DFT results

Within PBEsol, Rb6Cl2IBr3 (C2) is found to have a formation energy of -1.86 eV/atom.

Within SCAN, the Pt-Pd-Zn compound PtPdZn (I4mm, tetragonal) is found to have a formation energy of -0.45 eV/atom.